Calculated properties

Compound & Symmetry & Theory & Remark & Bulk modulus [GPa] \\
\hline
KTl2TaO4 & Cm & SevenNet-0 (machine-learned potential) & - & 20 \\
Ga₂AlAsTe₃ & Cm & PBEsol & - & 41 \\
Fe₆AlGe & P4/mmm & PET-OMat-S (machine-learned potential) & - & 138 \\
YSn₃As₄ & Pm3̄m & LDA & - & 79 \\
Ge₃C & P3̄m1 & PBEsol & - & 80 \\
Cs₅RbAu₂Br₄ & C2 & MACE-MPA-0 (machine-learned potential) & - & 9 \\
Cs₂Na₂Mg₄SbAs₃ & I4mm & PBEsol & - & 20 \\
Rb₃Al₂GaBi₃H₃ & R3 & PBEsol & - & 24 \\
HfNiZn2 & F-43m & MACE-MPA-0 (machine-learned potential) & - & 129 \\
Au₃Co₂NiO₆ & C2/m & SevenNet-l3i5 (machine-learned potential) & not the ground state & 154 \\
Hf₂CO & I4₁/amd & PBEsol & - & 231 \\
Pb₃HgTe₄ & C2/m & GFN1-xTB (tight binding) & - & 86 \\